Computed values

DFT (PBEsol) run on CaPtPdIn [F-43m, no. 216] finished: lowest Γ-point phonon frequency excluding acoustic modes (imaginary reported as negative) = 75.15 cm⁻¹
DFT (PBEsol) run on SrPS4 [P-1, no. 2] finished: lowest Γ-point phonon frequency excluding acoustic modes (imaginary reported as negative) = 43.74 cm⁻¹
DFT (PBEsol) run on MgScAu2 [P63/mmc, no. 194] finished: lowest Γ-point phonon frequency excluding acoustic modes (imaginary reported as negative) = 48.99 cm⁻¹
DFT (PBEsol) run on RhPtCu2 [R3m] finished: lowest Γ-point phonon frequency excluding acoustic modes (imaginary reported as negative) = 55.60 cm⁻¹
r2SCAN meta-GGA run on Au5CuBi4 [I4, no. 79] finished: lowest Γ-point phonon frequency excluding acoustic modes (imaginary reported as negative) = 28.60 cm⁻¹
PET-MAD-S 1.6 (machine-learned potential) run on NaAcPo2 [R-3m, no. 166] finished: lowest Γ-point phonon frequency excluding acoustic modes (imaginary reported as negative) = 62.01 cm⁻¹
DFT (PBEsol) run on CsY2TlSe4 [P-6m2, no. 187] finished: lowest Γ-point phonon frequency excluding acoustic modes (imaginary reported as negative) = 37.47 cm⁻¹, average electronic part of the relative permittivity = 7.003, orientationally averaged refractive index in the long-wavelength limit = 2.646, linear birefringence (e-ray index minus o-ray index) = -0.089
PET-OMat-S (machine-learned potential) run on Sc4AgZn [P4/mmm, no. 123] finished: lowest Γ-point phonon frequency excluding acoustic modes (imaginary reported as negative) = 73.63 cm⁻¹
MACE-MPA-0 (machine-learned potential) run on PdNiSn [P-62m] finished: lowest Γ-point phonon frequency excluding acoustic modes (imaginary reported as negative) = 68.10 cm⁻¹
PET-OMat-S (machine-learned potential) run on TiRuRhZn [F-43m, no. 216] finished: lowest Γ-point phonon frequency excluding acoustic modes (imaginary reported as negative) = 170.7 cm⁻¹
DFT (PBEsol) run on Hg2ZnSeTe2 [Cm, no. 8] finished: lowest Γ-point phonon frequency excluding acoustic modes (imaginary reported as negative) = 23.78 cm⁻¹
MACE-MPA-0 (machine-learned potential) run on Cd4SnS5 [I4/mmm, no. 139] finished: lowest Γ-point phonon frequency excluding acoustic modes (imaginary reported as negative) = 37.95 cm⁻¹